Simulation summary

SiH (space group R3̄m, #166)
functional: r2SCAN+D3(BJ)
lattice constant a: 3.865 Å
cell parameter along the c axis: 14.60 Å
theoretical density: 1.534 g/cc
mean nearest-neighbour (NN) spacing: 1.487 Å

Ni₅Au (space group P4/mmm, #123)
functional: HSE12s
remark: doubtful: the cell isn't fully relaxed
calculated bandgap: 0.00 eV

YLu₃S₈ (space group P1, #1), cell parameters taken from YSc₃S₈
functional: vdW-DF-C09
calculated bandgap: 1.50 eV

HfNbN2 (space group Pmma)
functional: vdW-DF-cx
cell volume per atom: 11.1 Å^3/atom

Ba₃Hf₂TiO₉ (space group P3̄m1, #164)
functional: r2SCAN+rVV10
cell volume per atom: 13.8 Å^3/atom

SrNiCuZn (space group R3m, #160)
functional: HSE06
calculated bandgap: 0.00 eV

Ba₂CaAu (space group P4/mmm, #123)
functional: AM05
cell volume per atom: 40.4 Å^3/atom

Ti₃V₂WRh₃Ga₃ (space group Imm2, #44)
functional: PBEsol
compression modulus: 187 GPa

magnesium metastannate (MgSnO₃) (space group Cmcm, #63)
functional: rigid-ion Morse (force field)
lowest zone-center optical phonon frequency (negative if imaginary): -39.09 cm⁻¹

HgSc₂SeTe₃ (space group P1, #1)
functional: PBEsol
lowest zone-center optical phonon frequency (negative if imaginary): 24.94 cm⁻¹
mean electronic dielectric constant ε_∞: 9.098
directionally averaged long-wavelength refractive index: 3.016

ordered In₀.₅Al₀.₅P (space group I4̄2d, #122), +3% biaxial (001) strain at constant perpendicular cell length
functional: LDA
lowest zone-center optical phonon frequency (negative if imaginary): 85.75 cm⁻¹

ScCo₄Zn (space group F4̄3m, #216)
functional: rev-vdW-DF2
magnetic moment: 0.69 μ_B/atom

Zr₄AlSiN₂ (space group P6̄m2, #187)
functional: PBEsol
lowest zone-center optical phonon frequency (negative if imaginary): 81.84 cm⁻¹
phonon-induced electrical resistivity parallel to the basal plane at 300 K: 25.62 μΩ cm
ρ_ph(300 K) along c: 55.27 μΩ cm
λ_e-ph: 0.482
electron mean free path (EMFP) at 300 K: 5.297 nm

orthorhombic cesium lead bromide (space group Pnma, #62), ε = +2.4% along [100], all other strain components zero
functional: r²SCAN
calculated bandgap: 3.31 eV

YHBrI (space group P63mc)
functional: rev-vdW-DF2
lowest zone-center optical phonon frequency (negative if imaginary): 19.02 cm⁻¹

KAuCdS₂ (space group P2/c, #13)
functional: MACE-MPA-0 (machine-learned potential)
remark: doubtful: it relaxed to a cell whose proportions differ from the given one's by over 8%
compression modulus: 18 GPa